r2SCAN+SOC run on Mo₂V₃ (R-3m) finished: density of states within about 0.2 eV of the Fermi energy = 0.823 states/eV per atom
r²SCAN run on TiW₃C₄ (Pmm2) finished: density of states within about 0.2 eV of the Fermi energy = 0.524 states/eV per atom
r2SCAN+SOC run on CuPt₂Sc (I4/mmm) finished: density of states within about 0.2 eV of the Fermi energy = 0.306 states/eV per atom, avg. Fermi velocity v_F = 6.337 10⁵ m/s
LAK run on AgNiHf (I4mm) finished: density of states within about 0.2 eV of the Fermi energy = 0.310 states/eV per atom, avg. Fermi velocity v_F = 5.563 10⁵ m/s
r²SCAN run on InTi₃B₄ (Pmmm), using the Sc₃InB₄ cell parameters finished: density of states within about 0.2 eV of the Fermi energy = 0.402 states/eV per atom
rVV10 run on SbRh₃ (Pm-3m) finished: density of states within about 0.2 eV of the Fermi energy = 0.591 states/eV per atom, avg. Fermi velocity v_F = 3.141 10⁵ m/s
MS1 run on AlGa₂As₃ (P-3m1) finished: density of states within about 0.2 eV of the Fermi energy = 0.491 states/eV per atom
GGA-PBEsol run on ScCdSe₂ (P4/mmm) finished: density of states within about 0.2 eV of the Fermi energy = 0.484 states/eV per atom, avg. Fermi velocity v_F = 5.614 10⁵ m/s, polycrystalline shear modulus in the Voigt-Reuss-Hill approximation = 25.40 GPa, E_Hill = 68.51 GPa, second-order elastic constant C11 = 122.6 GPa, second-order elastic constant C12 = 66.61 GPa